Computed values

orthorhombic MgScCu (Cmcm)
functional: MACE-MPA-0 (machine-learned potential)
Voigt–Reuss–Hill shear modulus: 26.15 GPa
E_Hill: 69.22 GPa
Poisson's ratio from the Hill-averaged bulk and shear moduli: 0.324
vL (polycrystal): 5.049 km/s
shear sound speed (polycrystalline): 2.579 km/s
elastic Debye temperature θD: 324.1 K

orthorhombic SrMg2Zr2O7 (Imm2)
functional: rigid-ion Morse (force field)
remark: doubtful
Voigt–Reuss–Hill shear modulus: 89.49 GPa
E_Hill: 227.0 GPa
Poisson's ratio from the Hill-averaged bulk and shear moduli: 0.268
vL (polycrystal): 7.780 km/s
shear sound speed (polycrystalline): 4.378 km/s
elastic Debye temperature θD: 620.5 K

tetragonal Rb2Li2SeTe (P4mm)
functional: GGA-PBEsol
Voigt–Reuss–Hill shear modulus: 12.73 GPa
E_Hill: 31.87 GPa
c11: 41.87 GPa
c12: 9.50 GPa
c13: 14.29 GPa

orthorhombic CdZn2STe2 (C222)
functional: PET-OMAD-S (machine-learned potential)
Voigt–Reuss–Hill shear modulus: 22.01 GPa
E_Hill: 58.60 GPa
Poisson's ratio from the Hill-averaged bulk and shear moduli: 0.331
vL (polycrystal): 3.772 km/s
shear sound speed (polycrystalline): 1.896 km/s
elastic Debye temperature θD: 219.5 K